Relaxed structures from a DFT study of interstitial O near the interface of amorphous HfO2 on amorphous SiO2

They can include metastable forms and reference structures, such as a clean host or a free molecule. Learned potentials proposed many of the starting structures, and made any amorphous part.

A periodic cell (Hf40O151Si35, charge -2), relaxed in r2SCAN:
226
Lattice="11 0 0 0 11 0 0 0 24.3671" pbc="T T T"
Si 7.983 2.365 0.149
Hf 8.042 7.332 0.187
Hf 3.324 10.812 0.174
O 1.197 3.214 0.544
O 0.774 8.722 0.56
O 6.931 1.324 0.858
Hf 4.325 7.643 0.89
O 9.288 2.76 1.073
O 1.637 0.231 1.159
Hf 10.509 4.601 1.211
O 6.248 7.995 1.201
O 9.025 8.68 1.435
Hf 10.793 10.386 1.425
O 8.657 5.784 1.482
Hf 7.211 10.088 1.498
O 3.956 0.936 1.827
O 8.921 0.136 1.931
O 3.461 9.293 1.873
Hf 2.083 2.053 2.113
O 5.793 4.274 2.332
O 0.624 5.828 2.307
O 3.476 6.704 2.455
Hf 5.532 2.229 2.57
O 3.661 3.305 2.62
O 0.115 1.129 2.835
O 5.828 10.792 2.91
O 0.201 9.071 3.006
Hf 9.235 1.826 3.114
O 7.464 2.788 3.156
O 9.703 4.144 3.236
Hf 7.645 4.843 3.165
Hf 1.656 7.587 3.256
O 7.525 9.108 3.329
O 1.149 3.29 3.418
Hf 9.318 8.236 3.448
Hf 4.257 5.11 3.527
Hf 3.767 10.509 3.459
O 6.091 6.042 3.791
O 2.473 0.958 3.933
Hf 0.345 4.936 4.337
O 8.246 0.499 4.388
O 8.44 6.664 4.431
O 5.263 1.758 4.516
O 2.209 5.908 4.538
O 10.979 7.073 4.458
O 2.785 8.749 4.467
Hf 6.663 10.15 4.819
Hf 1.11 1.941 5.051
O 9.99 2.3 5.182
O 4.669 10.25 5.223
O 4.082 4.008 5.316
O 7.508 4.426 5.419
O 9.335 9.075 5.356
O 4.471 6.416 5.613
O 6.171 8.296 5.561
Hf 6.559 6.346 5.718
O 0.302 0.141 5.764
O 1.369 3.857 5.807
Hf 9.22 0.305 6.107
O 10.174 5.21 6.071
Hf 4.126 8.438 6.129
Hf 9.839 7.252 6.204
Hf 4.502 2.251 6.28
Hf 8.956 3.617 6.499
Hf 2.83 5.211 6.481
O 2.502 1.653 6.598
O 7.293 10.663 6.707
O 8.089 6.794 7.121
O 8.405 1.813 7.179
O 0.481 7.997 7.162
Hf 0.814 10.03 7.294
O 2.78 9.741 7.36
O 4.897 0.602 7.546
O 3.199 7.041 7.502
O 5.977 2.898 7.587
O 9.796 10.291 7.82
O 3.471 3.71 7.91
O 5.089 8.792 7.937
O 0.053 2.989 8.016
O 1.293 5.49 8.019
O 5.833 5.776 8.127
Hf 6.782 0.97 8.219
O 8.803 4.232 8.445
Hf 1.887 2.256 8.455
O 0.925 0.455 8.724
Hf 1.699 7.376 8.803
Hf 4.024 10.354 8.94
Hf 7.809 6.022 8.978
Hf 5.128 4.013 9.207
Hf 10.848 4.6 9.163
O 9.806 6.466 9.285
Hf 4.901 7.382 9.325
O 3.35 1.296 9.518
O 0.436 8.931 9.603
O 6.112 10.465 9.613
O 8.453 1.103 9.674
O 3.185 8.507 9.691
O 6.946 7.601 9.824
Hf 10.118 10.803 9.764
O 3.78 5.808 9.936
O 5.979 2.204 10.058
O 6.899 4.612 10.211
O 1.418 3.546 10.268
O 1.086 6.266 10.512
Hf 7.994 2.9 10.57
O 9.078 9.263 10.681
O 9.858 3.696 10.867
Hf 10.421 7.655 10.886
O 4.019 3.654 11.01
Hf 7.064 9.357 10.978
O 10.842 0.89 11.203
O 5.136 8.335 11.305
O 3.907 10.601 11.275
Hf 4.233 1.684 11.372
Hf 2.604 5.07 11.428
Hf 0.301 2.635 11.855
O 8.975 6.626 11.915
Si 4.18 9.309 12.196
O 7.34 10.86 12.211
O 2.397 1.895 12.335
O 7.871 2.419 12.442
O 0.356 7.882 12.587
O 5.443 1.569 12.924
O 1.029 4.367 12.967
O 3.485 5.91 13.012
O 7.254 8.2 12.996
O 2.909 8.706 12.997
Si 7.005 1.183 13.058
Si 8.39 7.052 13.33
O 5.19 9.735 13.435
Si 1.852 1.442 13.821
O 0.34 1.967 13.772
O 1.922 10.865 13.995
Si 0.052 7.599 14.13
O 7.703 5.858 14.177
Si 6.158 8.671 14.154
O 9.644 4.157 14.275
O 9.449 7.792 14.322
Si 0.245 4.557 14.414
Si 4.319 6.041 14.375
O 5.358 7.307 14.442
Si 2.279 9.358 14.352
O 7.437 0.93 14.604
O 5.068 4.611 14.612
O 0.421 6.139 14.676
O 2.815 2.146 14.895
O 0.961 8.649 14.947
Si 8.408 4.765 15.15
O 7.04 9.387 15.312
O 3.37 9.318 15.542
O 7.227 3.814 15.765
O 0.713 3.88 15.809
O 3.464 6.28 15.754
Si 7.671 10.85 15.757
Si 5.607 3.904 15.972
O 9.23 10.885 16.24
O 4.958 2.443 16.28
Si 3.404 1.995 16.385
O 9.142 5.467 16.408
O 0.323 1.423 16.848
O 3.102 0.517 16.935
Si 3.363 9.939 17.027
O 6.879 0.276 17.095
Si 0.901 2.944 17.104
O 5.059 4.807 17.226
Si 4.194 6.193 17.206
Si 10.02 0.643 17.448
O 2.505 2.929 17.363
O 5.316 7.331 17.458
O 4.802 9.818 17.656
Si 8.949 5.72 17.983
O 2.377 9.083 17.976
O 9.152 1.806 18.201
O 7.631 6.556 18.216
Si 6.174 10.362 18.204
O 3.081 6.479 18.348
O 0.161 3.467 18.454
O 10.213 6.534 18.546
Si 6.441 7.51 18.608
O 7.013 9.024 18.566
O 10.378 10.575 18.613
O 8.709 4.326 18.749
Si 9.687 3.091 19.046
Si 2.6 7.881 19.054
O 5.92 0.239 19.514
O 1.217 7.612 19.774
Si 10.677 7.219 19.932
O 5.904 7.094 20.076
Si 9.867 10.198 20.118
O 3.67 8.382 20.173
O 9.86 8.588 20.235
O 8.37 10.736 20.381
O 9.669 2.844 20.65
Si 6.985 0.498 20.692
O 7.196 2.082 20.765
O 10.479 6.158 21.137
Si 4.723 7.548 21.097
O 10.833 10.911 21.193
Si 8.347 2.85 21.605
O 3.913 6.274 21.668
O 7.788 4.33 21.903
O 6.322 10.967 22.048
O 5.407 8.501 22.226
O 0.931 1.875 22.582
O 1.034 7.486 22.645
Si 0.378 0.333 22.662
O 5.198 4.248 22.653
Si 10.657 6.569 22.714
O 2.575 4.12 22.767
Si 3.859 5.15 22.867
O 1.676 10.272 22.907
O 8.552 2.038 23.001
Si 6.152 9.71 23.027
Si 6.704 4.666 23.084
O 9.422 7.461 23.167
Si 1.96 2.783 23.486
O 6.793 6.204 23.464
Si 1.569 8.693 23.556
O 10.738 5.316 23.737
O 3.174 8.653 23.826
O 7.524 9.333 23.779
O 10.406 0.027 23.88
O 3.141 1.746 23.887
O 3.909 5.966 24.244
O 7.128 3.732 24.339
O 5.281 10.215 24.31

A periodic cell (Hf40O151Si35), relaxed in r2SCAN:
226
Lattice="11 0 0 0 11 0 0 0 24.3671" pbc="T T T"
O 6.932 3.726 0.022
Hf 8.045 7.386 0.14
Si 7.9 2.421 0.166
Hf 3.326 10.727 0.238
O 1.211 3.331 0.537
O 0.787 8.76 0.544
O 6.947 1.313 0.933
Hf 4.351 7.568 0.895
O 9.188 2.916 1.048
Hf 10.571 4.608 1.136
O 6.257 8.008 1.215
O 1.755 0.144 1.439
O 9.024 8.745 1.404
Hf 10.818 10.414 1.421
O 8.709 5.889 1.52
Hf 7.242 10.1 1.481
O 3.562 9.258 1.85
O 8.939 0.179 1.939
O 4.03 0.906 1.851
Hf 2.309 2.139 2.012
O 0.041 1.616 2.161
O 0.663 5.801 2.298
O 4.121 3.38 2.535
O 3.435 6.679 2.46
Hf 5.639 1.945 2.719
O 5.823 10.804 2.938
O 7.357 3.017 3.005
O 0.18 9.018 2.97
Hf 9.166 1.908 3.091
O 9.781 4.119 3.222
Hf 7.893 4.989 3.212
Hf 1.596 7.553 3.229
O 7.535 9.149 3.318
O 0.023 0.772 3.379
O 1.406 3.318 3.435
Hf 9.308 8.244 3.404
Hf 3.678 10.443 3.473
O 5.977 5.518 3.623
Hf 4.024 5.104 3.691
O 2.574 1.061 3.908
O 8.151 0.608 4.376
Hf 0.376 4.898 4.355
O 8.322 6.654 4.359
O 10.896 7.024 4.407
O 2.734 8.734 4.431
O 2.183 5.92 4.585
O 5.398 1.686 4.665
Hf 6.638 10.123 4.846
Hf 1.175 1.925 5.087
O 10.025 2.357 5.154
O 4.638 10.182 5.198
O 3.907 3.874 5.326
O 9.325 9.072 5.304
O 6.129 8.182 5.444
O 7.618 4.418 5.456
O 4.474 6.29 5.562
Hf 6.546 6.232 5.719
O 0.315 0.151 5.812
O 1.312 3.849 5.858
Hf 9.223 0.292 6.059
O 10.181 5.251 6.058
Hf 4.105 8.374 6.119
Hf 9.852 7.27 6.217
Hf 4.493 2.205 6.362
Hf 9.055 3.588 6.571
Hf 2.775 5.134 6.596
O 2.482 1.623 6.662
O 7.305 10.619 6.692
O 8.41 1.783 7.147
O 8.061 6.799 7.067
O 0.48 7.984 7.138
O 3.159 7.012 7.444
O 2.772 9.714 7.356
Hf 0.805 10.022 7.353
O 4.915 0.546 7.535
O 5.966 2.875 7.61
O 9.769 10.3 7.802
O 3.459 3.68 7.949
O 5.085 8.734 7.883
O 0.015 3.012 8.018
O 1.285 5.467 8.051
O 5.848 5.764 8.052
Hf 6.799 0.949 8.224
Hf 1.845 2.232 8.53
O 8.794 4.218 8.495
O 0.886 0.459 8.767
Hf 1.701 7.369 8.812
Hf 7.809 6.029 8.947
Hf 4.042 10.326 8.942
Hf 5.128 3.999 9.247
Hf 10.827 4.599 9.227
O 9.808 6.476 9.246
Hf 4.92 7.358 9.326
O 3.356 1.261 9.504
O 0.447 8.922 9.551
O 6.12 10.428 9.588
O 8.44 1.135 9.658
O 3.204 8.473 9.666
O 6.953 7.592 9.803
Hf 10.065 10.83 9.767
O 3.802 5.78 9.915
O 5.976 2.199 10.066
O 6.875 4.642 10.202
O 1.398 3.518 10.281
O 1.085 6.257 10.516
Hf 7.977 2.926 10.583
O 9.075 9.26 10.659
O 9.849 3.704 10.903
Hf 10.424 7.668 10.882
O 4.004 3.631 11.014
Hf 7.064 9.339 11.001
O 10.797 0.893 11.211
O 5.139 8.308 11.289
O 3.916 10.568 11.255
Hf 4.214 1.655 11.391
Hf 2.605 5.055 11.453
Hf 0.279 2.618 11.908
O 8.993 6.631 11.894
Si 4.195 9.287 12.197
O 7.358 10.885 12.16
O 2.379 1.877 12.33
O 7.853 2.44 12.446
O 0.36 7.924 12.568
O 5.439 1.546 12.916
Si 7.009 1.181 13.049
O 1.057 4.353 12.975
O 3.502 5.906 12.998
O 7.278 8.2 12.982
O 2.935 8.688 13.009
Si 8.413 7.046 13.321
O 5.23 9.727 13.403
Si 1.871 1.437 13.841
O 0.347 1.933 13.798
O 1.999 10.866 14.006
Si 0.073 7.625 14.119
O 7.723 5.85 14.154
Si 6.181 8.662 14.152
O 9.674 4.167 14.268
O 9.467 7.793 14.308
Si 0.27 4.578 14.427
Si 4.336 6.038 14.368
O 5.378 7.301 14.417
Si 2.322 9.352 14.37
O 7.458 0.908 14.579
O 5.082 4.609 14.598
O 0.456 6.162 14.644
O 2.826 2.186 14.885
O 0.983 8.667 14.941
Si 8.422 4.761 15.14
O 7.061 9.376 15.307
O 3.419 9.301 15.555
O 7.241 3.807 15.745
O 3.479 6.29 15.741
O 0.728 3.909 15.825
Si 7.676 10.848 15.756
Si 5.623 3.912 15.966
O 4.97 2.456 16.278
O 9.222 10.901 16.271
Si 3.417 2.014 16.378
O 9.137 5.468 16.404
O 0.319 1.453 16.847
O 3.112 0.524 16.891
Si 3.369 9.951 17.032
O 6.837 0.281 17.059
Si 0.914 2.964 17.118
O 5.084 4.83 17.212
Si 4.218 6.216 17.192
O 2.518 2.934 17.368
O 5.342 7.357 17.428
Si 10.026 0.67 17.461
O 4.771 9.833 17.744
Si 8.951 5.732 17.978
O 2.35 9.104 17.954
O 9.162 1.824 18.238
O 7.639 6.567 18.239
Si 6.174 10.383 18.205
O 3.111 6.514 18.338
O 0.182 3.479 18.477
O 10.222 6.563 18.507
Si 6.45 7.537 18.595
O 7.026 9.052 18.564
O 10.412 10.608 18.627
O 8.736 4.351 18.777
Si 2.599 7.91 19.032
Si 9.708 3.112 19.072
O 5.972 0.287 19.506
O 1.224 7.62 19.764
Si 10.681 7.244 19.89
O 5.885 7.131 20.062
Si 9.901 10.218 20.121
O 3.648 8.432 20.167
O 9.867 8.608 20.227
O 8.426 10.796 20.424
Si 7.024 0.547 20.684
O 9.688 2.87 20.689
O 7.208 2.136 20.778
O 10.476 6.179 21.1
Si 4.707 7.599 21.073
O 10.903 10.88 21.213
Si 8.359 2.88 21.63
O 3.884 6.347 21.685
O 6.349 0.012 22.039
O 7.839 4.362 21.994
O 5.401 8.54 22.217
O 5.208 4.293 22.533
Si 0.45 0.35 22.65
O 1.008 1.89 22.566
O 1.033 7.518 22.62
O 2.607 4.115 22.728
Si 10.655 6.603 22.658
Si 3.87 5.17 22.817
O 8.49 2.064 23.044
Si 6.144 9.755 22.999
O 1.761 10.304 22.963
Si 6.674 4.682 23.089
O 9.423 7.491 23.134
Si 1.962 2.836 23.492
O 6.775 6.208 23.523
Si 1.594 8.69 23.546
O 10.745 5.358 23.701
O 7.509 9.357 23.775
O 10.506 0.09 23.901
O 3.19 8.599 23.852
O 3.044 1.814 24.162
O 3.942 5.892 24.252
O 5.283 10.282 24.285

A periodic cell (Hf40O151Si35), relaxed in r2SCAN:
226
Lattice="11 0 0 0 11 0 0 0 24.3671" pbc="T T T"
O 7.079 3.686 0.104
Hf 8.089 7.367 0.118
Si 8.048 2.372 0.207
O 0.774 8.655 0.343
Hf 3.245 10.783 0.307
O 1.211 3.295 0.553
O 7.095 1.209 0.909
Hf 4.325 7.612 0.914
O 9.366 2.802 1.102
Hf 10.618 4.658 1.11
Hf 10.825 10.188 1.169
O 1.51 0.295 1.329
O 6.248 8.027 1.268
O 8.749 5.82 1.401
O 9.019 8.787 1.386
Hf 7.129 9.995 1.484
O 3.948 0.89 1.904
O 3.378 9.267 1.901
O 8.948 0.28 1.978
Hf 2.297 2.254 2.124
O 0.633 5.909 2.261
O 4.388 3.33 2.445
O 3.492 6.695 2.49
Hf 5.757 1.913 2.724
O 0.367 8.925 2.805
O 5.761 10.741 2.907
O 7.46 3.017 2.962
O 9.896 10.745 2.983
O 0.394 2.052 3.119
Hf 7.901 5.027 3.148
Hf 9.328 2.009 3.206
O 2.091 3.971 3.182
O 9.828 4.184 3.247
Hf 1.742 7.585 3.272
O 7.599 9.248 3.33
Hf 9.445 8.431 3.463
Hf 3.665 10.484 3.54
Hf 3.925 4.969 3.62
O 5.99 5.498 3.569
O 2.569 1.104 3.973
O 8.351 6.736 4.24
Hf 0.448 5.002 4.273
O 8.077 0.729 4.415
O 10.928 7.098 4.428
O 2.75 8.808 4.516
O 5.407 1.659 4.654
O 2.207 6.047 4.694
Hf 6.629 10.199 4.851
Hf 1.103 1.883 5.128
O 9.979 2.279 5.244
O 4.64 10.233 5.251
O 3.975 3.909 5.357
O 7.657 4.453 5.386
O 6.145 8.247 5.408
O 9.36 9.104 5.377
Hf 6.553 6.285 5.544
O 4.516 6.332 5.58
O 1.335 3.822 5.678
O 0.29 0.119 5.771
O 10.222 5.246 6.008
Hf 9.172 0.335 6.099
Hf 4.137 8.389 6.148
Hf 9.857 7.241 6.223
Hf 4.481 2.2 6.363
Hf 9.038 3.631 6.563
Hf 2.805 5.172 6.584
O 2.478 1.63 6.68
O 7.284 10.648 6.711
O 8.032 6.748 7.008
O 8.376 1.832 7.193
O 0.472 7.983 7.154
O 2.75 9.716 7.391
Hf 0.781 10.016 7.355
O 3.195 7.016 7.476
O 4.902 0.567 7.565
O 5.941 2.896 7.613
O 9.758 10.347 7.822
O 5.09 8.758 7.91
O 0.043 3.048 7.971
O 3.44 3.689 7.954
O 1.286 5.481 8.006
O 5.798 5.766 8.153
Hf 6.776 0.986 8.263
Hf 1.845 2.239 8.544
O 8.804 4.249 8.474
O 0.873 0.472 8.758
Hf 1.708 7.377 8.814
Hf 7.776 6.037 8.921
Hf 4.027 10.335 8.966
Hf 5.114 4.021 9.25
Hf 10.829 4.624 9.206
O 9.792 6.5 9.212
Hf 4.912 7.366 9.344
O 3.347 1.268 9.524
O 0.44 8.933 9.548
O 6.109 10.448 9.614
O 8.437 1.146 9.688
O 3.194 8.487 9.688
O 6.959 7.612 9.8
Hf 10.063 10.846 9.783
O 3.755 5.808 9.934
O 5.973 2.211 10.07
O 6.891 4.641 10.211
O 1.389 3.531 10.277
O 1.051 6.248 10.488
Hf 7.975 2.938 10.608
O 9.072 9.276 10.67
O 9.848 3.716 10.884
Hf 10.405 7.672 10.864
O 3.998 3.649 11.024
Hf 7.061 9.352 11.007
O 10.816 0.906 11.218
O 5.139 8.319 11.303
O 3.908 10.581 11.271
Hf 4.203 1.672 11.399
Hf 2.591 5.065 11.454
Hf 0.272 2.638 11.909
O 8.979 6.64 11.885
Si 4.191 9.297 12.207
O 7.352 10.894 12.179
O 2.372 1.896 12.337
O 7.846 2.453 12.47
O 0.358 7.91 12.55
O 5.427 1.561 12.921
O 1.051 4.368 12.973
O 3.494 5.925 12.991
O 7.269 8.21 12.99
O 2.931 8.697 13.018
Si 6.993 1.192 13.059
Si 8.405 7.054 13.314
O 5.221 9.737 13.418
Si 1.86 1.45 13.844
O 0.338 1.947 13.8
O 1.994 10.879 14.011
O 7.717 5.855 14.145
Si 0.069 7.631 14.104
O 9.668 4.168 14.244
Si 6.173 8.669 14.16
O 9.463 7.802 14.296
Si 0.26 4.588 14.421
Si 4.325 6.046 14.36
O 5.372 7.306 14.429
Si 2.317 9.365 14.375
O 7.413 0.926 14.597
O 5.066 4.613 14.587
O 0.444 6.171 14.645
O 2.814 2.198 14.892
O 0.973 8.676 14.929
Si 8.413 4.753 15.117
O 7.049 9.386 15.319
O 3.411 9.314 15.565
O 7.228 3.805 15.725
O 3.456 6.291 15.727
O 0.719 3.919 15.818
Si 7.662 10.86 15.758
Si 5.612 3.919 15.953
O 9.219 10.936 16.229
O 4.956 2.467 16.286
Si 3.402 2.023 16.384
O 9.14 5.439 16.386
O 3.089 0.534 16.899
O 0.31 1.469 16.854
Si 3.369 9.964 17.041
O 6.859 0.288 17.087
Si 0.902 2.982 17.115
O 5.085 4.852 17.195
Si 4.188 6.217 17.178
Si 10.006 0.687 17.439
O 2.505 2.949 17.373
O 5.27 7.395 17.437
O 4.769 9.88 17.761
Si 8.907 5.734 17.946
O 2.366 9.098 17.964
O 7.568 6.55 18.135
O 9.153 1.838 18.237
Si 6.182 10.396 18.226
O 3.073 6.479 18.325
O 0.16 3.513 18.464
O 10.145 6.604 18.481
Si 6.419 7.537 18.569
O 7.015 9.046 18.568
O 10.347 10.584 18.578
O 8.704 4.368 18.775
Si 2.581 7.88 19.019
Si 9.69 3.136 19.061
O 5.989 0.29 19.535
O 1.183 7.612 19.707
Si 10.642 7.252 19.862
O 5.893 7.114 20.046
Si 9.889 10.227 20.093
O 3.618 8.357 20.187
O 9.856 8.621 20.244
O 8.427 10.799 20.47
Si 7.022 0.543 20.73
O 9.684 2.897 20.678
O 7.211 2.13 20.847
O 10.442 6.171 21.061
Si 4.715 7.549 21.069
O 10.952 10.926 21.101
Si 8.385 2.888 21.653
O 3.958 6.265 21.697
O 7.84 4.357 22.04
O 6.321 0.004 22.075
O 5.388 8.516 22.205
O 1.099 7.489 22.472
Si 0.446 0.352 22.57
O 1.007 1.888 22.577
Si 10.712 6.582 22.609
O 5.23 4.228 22.708
O 2.624 4.107 22.777
Si 3.897 5.142 22.88
O 1.756 10.307 22.893
Si 6.092 9.734 23.011
O 8.6 2.081 23.06
Si 6.715 4.637 23.187
O 9.491 7.465 23.151
Si 1.655 8.672 23.389
Si 1.975 2.81 23.517
O 10.843 5.344 23.648
O 6.783 6.179 23.59
O 10.417 0.025 23.743
O 3.209 8.623 23.829
O 7.463 9.311 23.77
O 3.086 1.794 24.13
O 3.933 5.941 24.28
O 5.227 10.232 24.32

A periodic cell (Hf40O151Si35), relaxed in r2SCAN:
226
Lattice="11 0 0 0 11 0 0 0 24.3671" pbc="T T T"
O 7.055 3.796 0.079
Hf 8.074 7.393 0.119
Si 7.957 2.437 0.194
O 0.517 8.821 0.163
Hf 3.258 10.759 0.255
O 1.191 3.278 0.56
O 6.92 1.344 0.888
Hf 4.361 7.64 0.885
O 9.282 2.88 1.073
Hf 10.621 4.652 1.142
O 6.268 8.011 1.201
Hf 10.71 10.366 1.197
O 1.577 0.2 1.299
O 9.052 8.801 1.359
O 8.758 5.918 1.516
Hf 7.254 10.125 1.458
O 8.953 0.277 1.823
O 3.958 0.856 1.893
O 3.407 9.218 1.945
Hf 2.188 2.083 2.086
O 0.72 5.86 2.296
O 4.209 3.354 2.483
O 3.563 6.643 2.482
O 0.412 8.825 2.536
Hf 5.674 1.943 2.679
O 0.209 1.603 2.917
O 5.862 10.787 2.926
O 7.396 3.009 2.994
Hf 9.263 1.91 3.084
O 9.85 4.158 3.228
Hf 7.921 4.983 3.218
O 7.567 9.107 3.24
Hf 1.874 7.511 3.287
O 1.667 3.531 3.439
Hf 9.36 8.257 3.376
O 10.785 9.824 3.415
Hf 3.752 10.464 3.535
Hf 4.037 4.983 3.686
O 5.995 5.45 3.664
O 2.528 0.983 3.941
O 8.248 0.555 4.327
Hf 0.402 5.014 4.336
O 8.365 6.655 4.339
O 10.974 7.165 4.418
O 2.766 8.778 4.535
O 5.334 1.681 4.616
O 2.252 5.966 4.618
Hf 6.755 10.033 4.845
Hf 1.133 2.007 5.008
O 10.014 2.339 5.18
O 4.756 10.151 5.221
O 9.139 9.046 5.339
O 3.914 3.87 5.362
O 7.678 4.407 5.449
O 6.189 8.135 5.457
O 4.506 6.278 5.618
O 0.3 0.195 5.723
Hf 6.562 6.182 5.733
O 1.29 3.899 5.835
O 10.197 5.313 6.018
Hf 9.218 0.351 6.081
Hf 9.834 7.324 6.217
Hf 4.176 8.36 6.165
Hf 4.474 2.166 6.348
O 2.444 1.646 6.627
Hf 9.123 3.62 6.588
Hf 2.789 5.149 6.627
O 7.309 10.664 6.69
O 8.073 6.764 7.083
O 0.47 8.054 7.139
O 8.395 1.836 7.157
Hf 0.853 10.092 7.249
O 2.802 9.714 7.368
O 4.903 0.54 7.546
O 3.171 7.024 7.473
O 5.932 2.872 7.596
O 9.819 10.306 7.764
O 5.116 8.733 7.917
O 0.024 3.054 8.007
O 3.438 3.686 7.966
O 1.271 5.512 8.043
O 5.854 5.753 8.077
Hf 6.788 0.97 8.232
Hf 1.845 2.245 8.515
O 8.818 4.237 8.505
O 0.9 0.466 8.714
Hf 1.679 7.42 8.802
Hf 7.813 6.029 8.97
Hf 4.044 10.329 8.966
Hf 10.841 4.629 9.247
Hf 5.133 3.995 9.25
O 9.811 6.493 9.274
Hf 4.917 7.351 9.355
O 3.347 1.265 9.505
O 8.448 1.114 9.647
O 0.44 8.945 9.603
O 6.117 10.441 9.603
O 3.202 8.474 9.679
Hf 10.101 10.794 9.739
O 6.951 7.589 9.827
O 3.821 5.766 9.93
O 5.983 2.195 10.055
O 6.888 4.622 10.208
O 1.402 3.531 10.28
O 1.093 6.273 10.512
Hf 7.994 2.907 10.577
O 9.07 9.262 10.662
O 9.855 3.706 10.906
Hf 10.426 7.674 10.91
O 4.005 3.627 11.022
Hf 7.067 9.348 11.006
O 10.826 0.9 11.158
O 5.136 8.313 11.302
O 3.903 10.569 11.262
Hf 4.202 1.657 11.393
Hf 2.606 5.058 11.451
Hf 0.282 2.613 11.9
O 8.992 6.636 11.918
Si 4.188 9.29 12.206
O 7.354 10.884 12.178
O 2.374 1.869 12.336
O 7.858 2.435 12.442
O 0.361 7.924 12.596
O 5.433 1.557 12.91
Si 7 1.188 13.05
O 1.054 4.349 12.974
O 3.5 5.915 12.992
O 7.275 8.208 12.998
O 2.93 8.686 13.017
Si 8.408 7.054 13.341
O 5.22 9.736 13.41
Si 1.855 1.426 13.843
O 0.331 1.92 13.786
O 1.973 10.854 14.011
Si 0.068 7.62 14.144
O 7.716 5.855 14.17
Si 6.171 8.671 14.159
O 9.662 4.16 14.253
O 9.463 7.797 14.332
Si 0.259 4.57 14.421
Si 4.33 6.042 14.364
O 5.37 7.307 14.424
Si 2.316 9.347 14.38
O 7.423 0.929 14.588
O 5.073 4.611 14.591
O 0.443 6.15 14.654
O 2.808 2.175 14.889
O 0.99 8.65 14.968
Si 8.415 4.748 15.134
O 7.043 9.392 15.317
O 3.425 9.312 15.554
O 7.23 3.799 15.737
O 3.462 6.287 15.731
O 0.713 3.892 15.816
Si 7.661 10.864 15.754
Si 5.613 3.912 15.958
O 9.216 10.926 16.232
O 4.954 2.46 16.276
Si 3.402 2.013 16.381
O 9.144 5.431 16.403
O 3.098 0.525 16.902
O 0.313 1.447 16.861
Si 3.374 9.955 17.033
O 6.852 0.298 17.077
Si 0.901 2.963 17.119
O 5.079 4.838 17.201
Si 4.195 6.211 17.184
Si 10.003 0.673 17.445
O 2.505 2.938 17.369
O 5.289 7.378 17.435
O 4.779 9.855 17.741
Si 8.915 5.726 17.965
O 2.364 9.094 17.95
O 9.15 1.828 18.234
O 7.573 6.533 18.167
Si 6.184 10.387 18.209
O 3.084 6.485 18.331
O 0.164 3.489 18.472
O 10.151 6.602 18.495
O 7.035 9.044 18.538
Si 6.431 7.539 18.571
O 10.335 10.574 18.591
O 8.717 4.357 18.79
Si 2.583 7.887 19.017
Si 9.693 3.117 19.07
O 5.971 0.266 19.524
O 1.19 7.614 19.71
Si 10.651 7.247 19.878
O 5.9 7.155 20.057
Si 9.874 10.224 20.107
O 3.622 8.39 20.174
O 9.869 8.618 20.265
O 8.402 10.778 20.472
Si 6.999 0.533 20.719
O 9.67 2.864 20.684
O 7.188 2.122 20.808
O 10.459 6.157 21.071
Si 4.706 7.577 21.066
O 10.914 10.953 21.118
Si 8.348 2.881 21.634
O 3.931 6.295 21.672
O 7.829 4.367 21.984
O 6.287 0.007 22.064
O 5.356 8.521 22.238
Si 0.474 0.429 22.548
O 1.062 1.955 22.498
O 1.101 7.482 22.476
O 5.228 4.269 22.648
Si 10.701 6.594 22.62
O 2.628 4.144 22.804
O 1.773 10.36 22.834
Si 3.9 5.179 22.859
Si 6.098 9.74 23.015
O 8.498 2.09 23.056
Si 6.712 4.694 23.124
O 9.449 7.455 23.114
Si 1.562 8.736 23.363
Si 1.984 2.837 23.513
O 6.799 6.235 23.504
O 10.826 5.376 23.695
O 10.48 0.242 23.776
O 7.491 9.365 23.76
O 3.1 8.655 23.89
O 3.062 1.792 24.144
O 3.962 5.977 24.255
O 5.225 10.208 24.324
